## a free-standing (001) film of 12 cation layers cut from polar orthorhombic (Pca21) ZrO2, polar axis c, with 1 × (OH⁻ added on the positive face and H⁺ added on the negative face) per 27 Å² cell
r2SCAN+rVV10 results
remark: not checked against measurements
average cation Bader charge in cation layer 1 (counted from the positive polar surface): 2.64 e
average cation Bader charge in cation layer 2 (counted from the positive polar surface): 2.68 e
average cation Bader charge in cation layer 3 (counted from the positive polar surface): 2.68 e
average cation Bader charge in cation layer 4 (counted from the positive polar surface): 2.68 e
average cation Bader charge in cation layer 5 (counted from the positive polar surface): 2.68 e
average cation Bader charge in cation layer 6 (counted from the positive polar surface): 2.68 e

## unsupported (111) nanosheet comprising 5 cationic layers of m-Hf₀.₅Zr₀.₅O₂ (P21/c), Hf and Zr in alternate planes, with 3 NH3 taken up on each face per 49 Å² cell
r2SCAN+rVV10 results
remark: not checked against measurements; sensitive to the arrangement of H
mean cation Bader charge QB in cation layer 1 from the higher-vacuum-level side: 2.64 e
mean cation Bader charge QB in cation layer 2 from the higher-vacuum-level side: 2.66 e
mean cation Bader charge QB in cation layer 3 from the higher-vacuum-level side: 2.66 e
mean cation Bader charge QB in cation layer 4 from the higher-vacuum-level side: 2.66 e
mean cation Bader charge QB in cation layer 5 from the higher-vacuum-level side: 2.63 e

## isolated HfO₂(011) slab of 5 cation layers cleaved from the bulk polar orthorhombic Pmn21 phase, indexed on a 3.4 × 5.1 × 3.8 Å cell, 1×2 cell, with 1 × (O²⁻ added on the positive face and O²⁻ taken off on the negative face) per 87 Å² cell
r2SCAN+rVV10 results
remark: not checked against measurements; it may have no barrier to the lower form; only metastable
average cation Bader charge in cation layer 1 (counted from the positive polar surface): 2.64 e
average cation Bader charge in cation layer 2 (counted from the positive polar surface): 2.65 e
average cation Bader charge in cation layer 3 (counted from the positive polar surface): 2.66 e
average cation Bader charge in cation layer 4 (counted from the positive polar surface): 2.66 e
average cation Bader charge in cation layer 5 (counted from the positive polar surface): 2.63 e